ωB97X-D3(BJ) run on gaseous WCl5(NEt2), name: pentachloro(diethylamido)tungsten finished: largest Cl–W–N bond angle = 180 degrees
binary-encounter-Bethe (BEB) theory on G0W0 levels//ωB97X-D3(BJ) run on gaseous TaF5(PMe3), name: pentafluoro(trimethylphosphine)tantalum (remark: not checked against measurements) finished: maximum of the total ionization cross section σ_ion(E) for electron collisions = 21.7 Å², energy of the electron-impact ionisation cross-section maximum = 92 eV
PBEsol on HSE06 geometries run on monoclinic HfO2 (space group P21/c), Ca on Hf's site next to W on Hf's site, charge -1, spin 1/2, about C1 symmetry, nucleus: Hf with 7 O at 2.04 to 2.23 Å, 3.41 Å from the atom with the most spin (remark: hardly checked against measurements for such a metal; the isotropic part lacks core polarization) finished: Hf-177 isotropic HFCC = 29.5 MHz, dipolar ¹⁷⁷Hf hyperfine coupling constant T (A∥ = a_iso + 2T) = 0.92 MHz
HSE06 run on amorphous Al2O3 film on amorphous In3GaZn2O8, Ga atom (bonded to 4 O at 1.85 to 1.93 Å; 2.4 Å from the defect's centre; 1.2 Å into the amorphous In3GaZn2O8 from the interface) at an O vacancy (charge 0; 0.6 Å into the amorphous In3GaZn2O8 from the interface) in a stack (remark: one small model of the interface) finished: q_IAO(Ga) in the ground state = 1.03 e
LAK on r2SCAN geometries run on low-density amorphous structure of InGaZnO4 at 4.75 grams per cubic centimetre, O vacancy holding one H (charge 0; as H on metal; the missing O was bonded to 1 Ga and 2 Zn; nearest metals Ga at 1.7 Å, Zn at 2.8 Å, Zn at 2.8 Å, In at 3.0 Å and In at 3.6 Å) (remark: not checked against measurements; a learned potential made the glass; this form is never the stable one in HSE06) finished: rms EPR linewidth ΔB_rms (whole pattern, In, Ga and H hyperfine structure) = 715.5 mT, residual In, Ga and H hyperfine-induced ESR width without the dominant nucleus (SD of the full spectrum about its centre) = 4.2 mT, effective fraction of the ~170-atom cell over which the spin is delocalised (participation ratio) = 0.019
r2SCAN ΔSCF on r2SCAN+rVV10 geometries run on bare InAs(110) surface, surface As atom (bonded to 3 In, and to W of the adsorbate; 0.4 Å below the adsorbate-free surface's top heavy atom) beside the adsorbed product of the step WF6 → WF5* + F*, coverage 0.64 × 10¹⁴ cm⁻² (remark: its lab check passed, but had no case like this; the product may have lower forms) finished: ΔBE_initial(As 3d5/2) vs. substrate peak = 0.10 eV
HSE06 run on interstitial O near the interface of amorphous HfO2 on amorphous In2O3, 2.5 Å into the amorphous HfO2 from interface 1, bonded to 2 Hf + 1 O at charge +2, bonded to 3 Hf at charge -2 (remark: one site in one model; shallow levels aren't counted; includes a wider rearrangement of the stack; the defect moves or rebonds away from this site; its depth differs with its charge) finished: most stable defect charge state with the Fermi energy at the amorphous In2O3 valence-band edge = 2 e, stable charge state at the CBM of amorphous In2O3 = -2 e
TASK on r2SCAN geometries run on BAs (F-43m) with S on 3.12% of the As sites (1.1×10²¹ cm⁻³), periodic array of neutral dopants, at the undoped r2SCAN lattice, no spin-orbit coupling (remark: the same calculation in HSE06 missed its lab check) finished: calculated shift in bandgap energy from the undoped to the doped crystal (host-like band edges) = -0.029 eV
RPBE//r2SCAN+rVV10 run on (101) face of α-cristobalite (SiO2) bearing 4.9 single silanols (≡Si–OH) per square nanometre, reaction O-H* + Al(iBu)3 → O-Al(iBu)2* + isobutane (first ligand exchange), 1.63 nm² surface cell (remark: r2SCAN+rVV10 missed its lab check on barriers) finished: intrinsic activation energy (adsorbed state to transition state) = 0.41 eV, relative energy of the TS (separated reactants = 0) = 0.73 eV, reverse barrier from the adsorbed products = 2.11 eV, overall activation energy (maximum energy increase from any state to any later state, including desorption) = 0.73 eV
RPBE + harmonic transition-state theory on rescaled rev-vdW-DF2 geometries and vibrations run on outward diffusion of F at the Nb(110) surface, 1.6 F atoms/nm², from its most stable site 2.15 to 4.3 Å deep to that up to 2.15 Å deep (remark: not checked against measurements) finished: rate constant at 200 °C expressed as log₁₀(k/s⁻¹) = 4.2, rate constant at 300 °C expressed as log₁₀(k/s⁻¹) = 5.7, rate constant at 400 °C expressed as log₁₀(k/s⁻¹) = 6.8
LC-ωPBE-D3(BJ)/SMD//B3LYP-D4 run on Ge–O bond breaking by H3PO4(aq) in the oxide of SiGe modeled as a Ge(OH)3-OSiH3 cluster, 1 M etchant, no further explicit water, associative path (remark: this method missed its lab check) finished: effective activation Gibbs energy at 25 °C (maximum rise above the lowest preceding minimum, reactants included) = 45.1 kJ mol⁻¹, log10 k (Eyring, per bond, k in s⁻¹, 25 °C, 1 M etchant) = 4.9
rev-vdW-DF2 run on I atom transfer from adsorbed Al(CH2CHCH2)I to the Al-terminated Ni2Al3(10-11) surface, leaving Al(CH2CHCH2)* (remark: this method missed its lab check) finished: ETS − EIS, with the adsorbed reactant as initial state = 0.16 eV
B3LYP-D4/C-PCM run on third transition state in the aqueous cleavage of the Si-O bond of SiF3-OSi(OH)3 (a cluster model of SiO2) by water (helped by F⁻), 3 further explicit waters, etchant at 1 mol/L, associative path; at this point: H transfer finished: Si–O_LG distance (LG: leaving group) = 1.835 angstrom, magnitude of the imaginary wavenumber = 546 cm⁻¹
PBEsol ΔSCF on r2SCAN+rVV10 geometries run on hydroxylated α-Al2O3(0001), with 15.3 bridging OH per nm², surface O atom (bonded to 2 Al, and to W of the adsorbate; 0.1 Å above the adsorbate-free surface's top heavy atom) beside the adsorbed product of the step O-H* + O-WCl4* → (O)2WCl3* + HCl (earlier: WCl5 binds at O-H and loses Cl as HCl), coverage 0.73 per nm² (remark: its lab check passed, but had no case like this; the product may have lower forms; less sure, as electrons probably drifted into a level that the hole pulls down) finished: O 1s core ionization energy (relative to the vacuum level of the surface with no adsorbate, calibrated using one experimental peak) = 535.07 eV, O 1s BE shift from the substrate signal = 0.73 eV
PBE0-D3(BJ)//ωB97X-D3(BJ) run on gas-phase protolysis WH2Cp2 + CH3SH → WH(CH3S)Cp2 + H2 (remark: the same calculation in ωB97M-V missed its lab check on activation energies) finished: enthalpy of activation at 298 K (singlet pathway, from separated reactants) = 196.6 kJ mol⁻¹
rev-vdW-DF2//r2SCAN+rVV10 run on N2O on (2×1) Si0.5Ge0.5(100) with the dimer dangling bonds saturated by chlorine, one Cl per dimer atom, adsorbed as the whole molecule, 0.82 per square nanometre (remark: not checked against measurements; one random arrangement of the alloy; at best metastable, as a reacted form is lower in r2SCAN+rVV10) finished: adsorption energy E_ads (negative = exothermic) = -0.13 eV
HSE06 + transition-state theory with r2SCAN prefactors run on substitutional F at the O site in a-InGaZnO with In:Ga:Zn = 4:1:1, average over sites (remark: a learned potential made the glass; not checked against measurements; a lower hop is often missed; one hop doesn't show how mobile it is) finished: log10 ν for the lowest-barrier F move to another site, ν in s⁻¹, q = +1, at 100 °C = -8.8, log10 ν for the lowest-barrier F move to another site, ν in s⁻¹, q = +1, at 250 °C = -2.5, log10 ν for the lowest-barrier F move to another site, ν in s⁻¹, q = +1, at 400 °C = 1.0
PBE0-D3(BJ)/SMD//B3LYP-D4 run on H3PO4-aided attack of water that breaks the Ge–Ge bond of the Ge cluster model GeH(GeH3)2-GeH3 in the aqueous phase, reactants plus 3 explicit H2O, etchant conc. 1 M, direct non-adduct route (remark: this method missed its lab check; in ωB97M-V/SMD it lies below a neighboring minimum, so is no barrier from that side) finished: G_rel of the 2nd TS (H transfer, 25 °C, reference: reactants at infinite separation) = 154.7 kJ mol⁻¹
B3LYP-D4/C-PCM with 12 explicit outer waters run on aqueous [ScCl2(OH)(H2O)3], octahedral, singlet (remark: a species may have a lower form) finished: average bond distance r(Sc–Cl) = 2.486 angstrom, average Sc–OH bond length = 2.009 angstrom, mean Sc–O(aqua) distance = 2.216 angstrom, number of hydrogen bonds donated to outer-sphere water molecules = 7, number of hydrogen bonds donated to the solute by outer-shell water molecules = 5
r2SCAN run on tungsten carbide (space group P-6m2), gallium on the tungsten site, Δμi ≤ 0 and vacancy E_f ≥ 0 as the only bounds on the rich limits, no limits from other compounds (remark: not checked against measurements) finished: solution energy of Ga under W-rich conditions, relative to bulk Ga = 4.83 eV, solution energy of Ga under C-rich conditions, relative to bulk Ga = 4.37 eV
RPBE on rescaled r2SCAN geometries run on tantalum hemicarbide (space group P-3m1), nitrogen interstitial defect, energetically preferred site, N with 6 Ta and 2 C neighbors, referenced to N2 gas (remark: not checked against measurements) finished: dissolution energy neglecting zero-point vibrations = -0.66 eV, energy of solution corrected for zero-point vibrations using r2SCAN frequencies = -0.63 eV
DD-PBE0 on HSE06 geometries run on bixbyite indium oxide, hafnium–fluorine defect pair (Hf_{In}–F_{i}), charge +1, spin 1/2, on the In site with 6 O at a mean 2.19 Å, about C1 symmetry, nucleus: In with 6 O at 2.09 to 2.23 Å, 2.13 Å from the atom with the most spin (remark: a lower, rearranged state exists; the isotropic part lacks core polarization) finished: A_iso(¹¹⁵In) = -88.8 MHz, anisotropic ¹¹⁵In hyperfine interaction constant b (A∥ = a + 2b) = -2.19 MHz
r2SCAN run on germanium-I, arsenic–bismuth defect pair (As_{Ge}–Bi_{Ge}), net spin moment: 1 μB for charge +1, 0 μB for charge 0 (remark: one charge is never the lowest (negative U); it has rearranged away from the named sites; this method missed its lab check) finished: transition level ε(+/0) measured from the VBM = 0.07 eV, transition level ε(+/0) measured down from the CBM = 0.37 eV
HSE06 on r2SCAN geometries run on amorphous In-Ga-Zn oxide (In:Ga:Zn = 1:4:1), O atom (bonded to 1 In and 2 Ga; 3.05 Å from the defect) at interstitial H (charge +1; as a hydroxyl; nearest metals Ga at 2.3 Å, Ga at 2.4 Å, Zn at 2.5 Å, Zn at 2.6 Å and Ga at 3.1 Å) (remark: such values missed their lab check; a learned potential made the glass) finished: C_Q(¹⁷O) = 5.88 MHz
HSE06-D3(BJ) on r2SCAN+rVV10 geometries run on a bilayer of HfSSe (S-Hf-Se from the bottom) on HfSe2 in AbC BaC stacking, sites lettered from the bottom, anions in capitals, strained to a common lattice (remark: not checked against measurements) finished: dipole potential step (upper vacuum relative to lower vacuum) = -75.1 mV
HSE06 run on La-for-Ti substitution in a monoclinic HfO2(010) stack with TiN(001) electrodes on both sides and 7.5 extra O per nm², interface 1, electrode-side interfacial plane, coordination 5 N + 1 O, 9.4×10^13 cm^-2 (remark: one site in one model; only its sign was checked against measurements) finished: change in electron barrier height, ΔΦB,n (positive = higher EWF) = 0.02 eV
r2SCAN ΔSCF run on α-tin monoxide, fluorine–nitrogen defect pair (F_{O}–N_{O}), charge 0, atom: N with 4 Sn at 2.16 to 2.20 Å, 1 F at 2.75 Å and 3 O at 2.78 Å, part of the defect (remark: such values missed their lab check) finished: ΔEB(N 1s) relative to N_O (q = -1) = 0.30 eV, initial-state N 1s binding-energy shift with respect to the N_O defect with charge -1 = 0.33 eV, final-state contribution to the N 1s core-level shift relative to N on the O site in charge state -1 = -0.03 eV
DD-RSH-CAM run on MgZn3Se4 (space group P-43m), C on Zn's site, an ordered alloy (remark: a charge may not be stable) finished: transition level ε(+/0) measured from the VBM = 2.06 eV, transition level ε(+/0) measured down from the CBM = 1.32 eV, transition level ε(0/−) measured from the VBM = 2.24 eV, transition level ε(0/−) measured down from the CBM = 1.13 eV
PBEsol on HSE06 geometries run on wurtzite gallium nitride (space group P63mc), beryllium–manganese defect pair (Be_{Ga}–Mn_{Ga}), charge +1, spin 1, about Cs symmetry, nucleus: Ga with 4 N at 1.92 to 2.02 Å, 3.16 Å from the atom with the most spin, mean of 2 alike finished: CQ(⁶⁹Ga) = 25.2 MHz, N↑ − N↓ in the atom's Voronoi cell = 0.012 electrons
DD-PBE0 on HSE06 geometries run on sinoite (disilicon dinitride oxide), nickel on the silicon site, charge -1, spin 3/2, about C1 symmetry, nucleus: Si with 1 O at 1.59 Å and 3 N at 1.73 to 1.74 Å, 3.15 Å from the atom with the most spin finished: N↑ − N↓ in the atom's Voronoi cell = 0.009 electrons
HSE06 ΔSCF run on amorphous Al2O3 on amorphous InGa3Zn2O8, O atom (bonded to 3 Al at 1.76 to 2.09 Å; 2.2 Å from the defect's centre; 3.4 Å into the amorphous Al2O3 from the interface) at an O vacancy (charge 0; 1.2 Å into the amorphous Al2O3 from the interface) in a stack (remark: atoms' shifts narrowly missed their lab check; one small model of the interface; includes a wider rearrangement of the stack; atoms move off their sites) finished: O 1s core-level shift relative to the same atom in the defect-free structure = 0.47 eV
HSE06 on r2SCAN geometries run on amorphous Ga-Zn oxide (Ga:Zn = 1:2), O atom (bonded to 1 Ga and 3 Zn; 3.04 Å from the defect) at an O vacancy holding two H (charge 0; as two H on metals; the missing O was bonded to 2 Ga and 1 Zn; nearest metals Zn at 1.7 Å, Ga at 2.3 Å, Ga at 2.3 Å, Zn at 3.4 Å and Ga at 3.4 Å) (remark: such values missed their lab check; a learned potential made the glass) finished: C_Q(¹⁷O) = -3.18 MHz